DFT results

rev-vdW-DF2 gives the band of the antisymmetric N-H stretch of NH2 bonded to Hf and N (one mode per cell) at the reacting site after the step O-HfCl3* + N2H4 → O-HfCl2(NHNH2)* + HCl (earlier: HfCl4 binds at O-H and loses Cl as HCl) on hydroxylated (101) face of α-cristobalite SiO$_2$ with 4.9 OH nm⁻² present as single silanols (1.6 nm² supercell) (remark: not checked against measurements; the product may have lower forms) an IR intensity per cell with the field normal to the surface of 4.0 km/mol.
rev-vdW-DF2 gives the band of the antisymmetric Si-H stretch of SiH2 bonded to C and Ge (one mode per cell) at the reacting site after the step SiH3CH3(g) → SiH2CH3* + H* (at neighbouring atoms of two dimers in one row (bare Si and bare Ge)) on clean 2×1-reconstructed Si(001) surface (2.4 nm² supercell) (remark: not checked against measurements; the product may have lower forms) an IR intensity per cell with the field normal to the surface of 3.2 km/mol.